Computed values

crystal	system	functional	remark	result
gaseous ZrCl(OMe)3	name: chlorotrimethoxozirconium	ωB97M-V without VV10//ωB97X-D3(BJ)	-	electric dipole moment 3.70 D
reaction Ru(CH2CHCHCH2)* + O* → Ru(CH2CHCCH2)* + OH* on the Ru(10-15) surface	-	r2SCAN+rVV10//rev-vdW-DF2	the same calculation in rev-vdW-DF2 missed its lab check	Ea relative to separately adsorbed reactants 2.18 eV
underdense amorphous InGaZnO4 of density 5.53 g/cm³	Ga atom (bonded to 4 O at 1.82 to 1.90 Å), defect-free, quenched sample 6	r2SCAN with semicore states	such values missed their lab check; a learned potential made the glass	C_Q(⁷¹Ga) 23.1 MHz
low quartz (silicon dioxide)	pair made of a substitutional As impurity at the Si site and a substitutional B impurity at the Si site, in its lowest form at each charge	DD-r2SCAN	the supercell may bias an open shell's anisotropy; not checked against measurements	P_min (q = +1, EF at VBM), lowest principal value of the elastic dipole tensor Pij (P > 0 for expansion) -5.8 eV; intermediate principal value of the elastic dipole tensor (positive = expansive) for charge state +1, Fermi level at the VBM -4.9 eV; maximum principal elastic dipole, charge +1, EF − E_VBM = 0 (positive for expansion) -3.6 eV